Compound & Case & Theory & Remark & Result \\
\hline
amorphous 1:1:2 indium-gallium-zinc oxide & O atom (neighbours Ga at 1.84 Å (which has 4 O), Zn at 1.91 Å (4 O), Zn at 1.93 Å (4 O)), defect-free, melt-quenched sample 5, broadened by 1 eV, energy scale aligned to the experimental peak of ZnO & r2SCAN with a full core hole & not checked against measurements; a learned potential made the glass & height of the only peak in the O K-edge absorption cross-section 1.02 Mb \\
C_Si near the 4H-SiC(11-20)/SiO2 interface & at a depth of 2.0 Å in amorphous SiO2 from interface 2, with 1 C and 3 O nearest neighbors & HSE06 hybrid DFT & one site in one model; this method missed its lab check & defect level (+1/0) above EV of 4H-SiC 1.15 eV; +1/0 charge-transition level with respect to the 4H-SiC CBM, positive below it 1.99 eV; Et − Ev (+1/0), a-SiO2 3.30 eV; conduction band minimum of amorphous SiO2 minus the (+1/0) charge transition level 4.17 eV \\